formula  space group  method  result
Sc3P2S  Immm  r2SCAN meta-GGA  PDOS(EF) of scandium 3d orbitals per eV per atom of Sc 0.44; PDOS(EF) of phosphorus 3p orbitals per eV per atom of P 0.066; PDOS(EF) of sulfur 3p orbitals per eV per atom of S 0.050
CrWN2  Amm2  r2SCAN meta-GGA  PDOS(EF) of chromium 3d orbitals per eV per atom of Cr 0.035; PDOS(EF) of tungsten 5d orbitals per eV per atom of W 0.032; PDOS(EF) of nitrogen 2p orbitals per eV per atom of N 0.005
EuYbPd2Pb4  Amm2  r2SCAN meta-GGA  PDOS(EF) of lead 6p orbitals per eV per atom of Pb 0.34
ScTaCo4  F-43m  r2SCAN meta-GGA  PDOS(EF) of scandium 3d orbitals per eV per atom of Sc 0.31; PDOS(EF) of tantalum 5d orbitals per eV per atom of Ta 0.77; PDOS(EF) of cobalt 3d orbitals per eV per atom of Co 0.49